compound  symmetry  system  theory  remark  result
trigonal Ga$_3$B$_{15}$P$_{16}$O$_2$  P3, no. 143  widely separated impurity pair  BEEF-vdW  -  near-Fermi-level density of states (DOS, window half-width ≈ 0.4 eV) 0.102 states/eV per atom
monoclinic Ag$_2$CaBa$_2$S$_4$  C2/m, no. 12  (010) surface, 8.1 Å thick film  MACE-MPA-0 (machine-learned potential)  -  surface energy σ 0.70 J/m2
monoclinic KCsO  C2/m, no. 12  (001) surface, 20.3 Å thick film  GAM  -  electron affinity χ 1.64 eV
orthorhombic Ta$_3$ZrMg$_5$  Imm2, no. 44  -  SG4  -  volume per atom 20.2 Å^3/atom
orthorhombic GaB$_2$As$_2$Sb  Imm2, no. 44  -  PET-MAD-S 1.6 (machine-learned potential)  -  incompressibility 94 GPa
tetragonal Sn$_2$Ni$_4$Ca  I4/mcm, no. 140  point defect Pt$_\text{Ni}$, sublattice concentration 1/16  DFT (PBEsol)  -  near-Fermi-level density of states (DOS, window half-width ≈ 0.4 eV) 0.653 states/eV per atom
monoclinic Ga$_2$Te$_4$Se  C2/m, no. 12  -  r2SCAN+D3(BJ)  -  enthalpy of formation -0.26 eV/atom
monoclinic NbTaLa$_2$O$_8$  P2, no. 3  point defect Zr$_\text{La}$ (site 1 of 2), sublattice concentration 1/4  DFT (r2SCAN)  -  cell spin magnetic moment 1 μB; maximum atom-resolved spin moment 0.709 μB
ScV4Ru5  P4/mmm  (110) surface, 4.2 Å film  DFT (r2SCAN)  -  calculated E$_g$ 0.00 eV
trigonal Al$_2$Ga$_6$N$_7$P  P3m1, no. 156  -  DFT (r2SCAN)  -  enthalpy of formation -0.72 eV/atom
YZnSn2  -  (100) film, about 9 Å thick, with Ge for the outermost Sn  DFT (r2SCAN)  -  work function φ 3.89 eV
orthorhombic W$_3$TaS$_4$Se$_4$  Pmm2, no. 25  neutral point defect Vac$_\text{Se}$ (next to 3 W), 24-atom supercell, referenced to the pure elements  r2SCAN+D3(BJ)  -  energy of formation 3.49 eV
trigonal Bi$_2$CuPt  P$\bar{3}$m1, no. 164  -  SOGGA  -  near-Fermi-level density of states (DOS, window half-width ≈ 0.4 eV) 0.414 states/eV per atom
tetragonal Ga$_4$Co$_3$Mn  P4/mmm, no. 123  (110) surface, 9.9 Å thick film  DFT (PBEsol)  -  net magnetization 0.37 μ_B/atom
γ-InSe  -  point defect Fe$_\text{Se}$ (site 1 of 2), sublattice concentration 1/14  hybrid DFT (HSE06)  doubtful: it includes the strain energy of another functional's geometry  substitution energy E$_{sub}$ 3.85 eV
rhombohedral Y$_8$PSe$_4$S$_3$  R$\bar{3}$m, no. 166  neutral point defect Vac$_\text{Se}$ (site 2 of 2), 32-atom supercell, referenced to the pure elements  hybrid DFT (HSE06)  doubtful: it includes the strain energy of another functional's geometry  energy of formation 4.12 eV
trigonal Al$_2$Cu$_3$Ag  P3m1, no. 156  (11$\bar{2}$0) surface, 6.9 Å thick film  DFT (PBEsol)  -  surface energy σ 1.29 J/m2
Cr3Al  Pm-3n  Sn substituting for Al, 1 in 8  mBEEF  -  near-Fermi-level density of states (DOS, window half-width ≈ 0.4 eV) 0.676 states/eV per atom
tetragonal Cu$_4$PdPt$_5$  P4/mmm, no. 123  (110) surface, 7.7 Å thick film  HISS  -  work function φ 5.21 eV
tetragonal BiCuCa  P4/nmm, no. 129  -  DFT (PBEsol)  -  enthalpy of formation -0.48 eV/atom
triclinic Hg$_5$CdS$_6$  P1, no. 1  neutral point defect Vac$_\text{Hg}$ (site 3 of 3), 24-atom supercell, referenced to the pure elements  MS0  doubtful: it includes the strain energy of another functional's geometry  energy of formation 2.28 eV
tetragonal Mo$_2$NbTa$_3$  P4/mmm, no. 123  (110) surface, 6.8 Å thick film  hybrid DFT (HSE06)  -  calculated E$_g$ 0.00 eV
AuPS$_2$  -  neutral point defect Vac$_\text{P}$ in a sheet, supercell of 32 atoms  DFT (r2SCAN)  -  thickness d from the bottommost to the topmost atom 3.244 angstrom; average outward displacement of the defect's nearest neighbors -0.197 angstrom; maximum displacement of a host atom from its unrelaxed position 1.345 angstrom
monoclinic Bi$_4$Te$_4$SeS  P2/m, no. 10  -  vdW-DF3-opt1  doubtful: it includes the strain energy of another functional's geometry  mixing energy relative to Bi$_2$Te$_2$Se and Bi$_2$Te$_2$S in the R$\bar{3}$m structure 2.258 meV atom⁻¹
monoclinic TiHf$_3$O$_8$  Pm, no. 6  point defect N$_\text{O}$ (site 4 of 8), sublattice concentration 1/32  HISS  doubtful: the cell isn't fully relaxed  calculated max. energy gap near E$_F$ 3.390 eV; calculated HOMO-LUMO energy gap ΔE$_{HL}$ 3.390 eV; cell spin magnetic moment 1 μB; maximum atom-resolved spin moment 0.744 μB
monoclinic Fe$_2$CoSe$_4$  C2/m, no. 12  (010) surface, 5.2 Å thick film  DFT (PBEsol)  -  mean nearest-neighbour (NN) spacing 2.290 angstrom; vertical distance between the film's topmost and bottommost nuclei 4.029 angstrom; shortest interatomic distance 2.246 angstrom
trigonal Nb$_3$TaMg$_8$O$_{18}$  P3, no. 143  -  DFT (PBEsol)  doubtful  hole effective mass m$_h$* harmonically averaged over directions 2.990 m₀
tetragonal AlAgO$_2$  I$\bar{4}$2d, no. 122  (110) surface, 5.2 Å thick film  HISS  -  ionization potential 7.09 eV
AlRh$_2$Nb  -  thin (110)-oriented layer, film thickness ~8 Å  hybrid DFT (HSE06)  -  work function φ 4.55 eV
Sn$_2$S$_3$  -  point defect P$_\text{S}$ (2-fold site) in a sheet, sublattice concentration 1/18  hybrid DFT (HSE06)  doubtful  work function φ 5.36 eV
Pt3Cu4Al  R3m  (11-20) surface, 4.1 Å film  DFT (r2SCAN)  -  near-Fermi-level density of states (DOS, window half-width ≈ 0.2 eV) 0.863 states/eV per atom
LiLuNiSn  F-43m  neutral Li vacancy, 32-atom cell, from the pure elements  DFT (PBEsol)  -  energy of formation 0.27 eV